## ordered Hf0.75Ti0.25O2 (I-42m, #121), N replacing O, Wyckoff position 8i (0.22, 0.22, 0.41)
hybrid DFT (HSE06) results
transition level above valence band (+3/+1): 1.89 eV
transition level below conduction band (+3/+1): 3.27 eV
transition level above valence band (+1/-1): 2.22 eV
transition level below conduction band (+1/-1): 2.94 eV